First-principles data

rutile TiO2 (P42/mnm), (100) surface, 11.5 Å film | PBE | surface energy σ 0.64 J m⁻² [measured: TiO2 (rutile, P42/mnm): mean surface energy = 2.2 J/m² (surface enthalpy)]
orthorhombic FeAs2 (100) (#58), 5.2 Å slab | LDA (remark: doubtful: it includes the strain energy of another functional's geometry) | surface energy σ 1.44 J m⁻²
orthorhombic PbCrO4 (010) (#65), 13.4 Å slab | vdW-DF-cx (remark: doubtful: it includes the strain energy of another functional's geometry) | surface energy σ 0.72 J m⁻²
tetragonal SnSe2 (110) (#122), 22.3 Å slab | PW91 (remark: doubtful: it includes the strain energy of another functional's geometry) | surface energy σ 0.43 J m⁻²
orthorhombic ordered Zr0.5Ti0.5O2 (010) (#18), 10.3 Å slab | PET-OMat-S (machine-learned potential) | surface energy σ 0.97 J m⁻²
TiNbSi2 (Immm), (010) surface, 6.7 Å film | vdW-DF2 (remark: doubtful: it includes the strain energy of another functional's geometry) | surface energy σ 1.08 J m⁻²
monoclinic Y2Sc2InN5 (100) (#12), 19.2 Å slab | r²SCAN+SOC (remark: doubtful: it includes the strain energy of another functional's geometry) | surface energy σ 2.91 J m⁻²
ramsdellite MnO2 (100), 9.0 Å slab | PBE+U (remark: not the ground state; doubtful: it includes the strain energy of another functional's geometry) | surface energy σ 1.17 J m⁻²